{"compound": "AsF₃S", "space_group": "Pnma, No. 62", "method": "HSE06+D3(BJ)", "calculated smallest direct gap [eV]": 3.622}